| Compound | System | Functional | Remark | Result |
|---|---|---|---|---|
| polar o-phase (Pca21) Hf$_{0.5}$Zr$_{0.5}$O$_{2}$ (011) film with 4 layers of metal ions and vacuum on both sides | c-axis polarization, alternating hafnium and zirconium planes, uncovered surfaces | r2SCAN on r2SCAN+rVV10 geometries | not checked against measurements; includes the effect of the field from its faces' net charge; it may have no barrier to the lower form; only metastable | surface excess energy per unit area relative to the parent crystal, averaged over both sides 1.778 J/m2; relative energy with the bulk monoclinic (P21/c) phase set to zero 1094.6 meV per cation |
| a free-standing (011) film of 8 cation layers cut from polar orthorhombic (Pca21) ZrO2 | polar axis c, with 1 × (O added as a peroxide) on each face per 38 Å² cell, faces named by its polarization as cut | r2SCAN+rVV10 | not checked against measurements; the film left that phase as it relaxed, and what it became depends on the search | slab energy in excess of the bulk crystal and free O$_{2}$ at 0 K, divided by the total area of both surfaces 1.601 J/m2; E$_{rel}$ w.r.t. monoclinic P21/c bulk and O$_{2}$(g) at 0 K 507.4 meV per cation; vacuum level offset ΔE$_{vac}$ (positive polar face minus negative polar face) -0.01 eV |
| a free-standing (001) film of 4 cation layers cut from polar orthorhombic (Pca21) HfO2 | polar axis c, 1×2 cell, with 1 × (O²⁻ added on the positive face and O²⁻ taken off on the negative face) per 52 Å² cell, faces named by its polarization as cut | r2SCAN+rVV10 | not checked against measurements; the film left that phase as it relaxed, and what it became depends on the search | surface excess energy per unit area relative to the parent crystal, averaged over both sides 2.021 J/m2; relative energy with the bulk monoclinic (P21/c) phase set to zero 871.1 meV per cation; vacuum level offset ΔE$_{vac}$ (positive polar face minus negative polar face) 0.29 eV |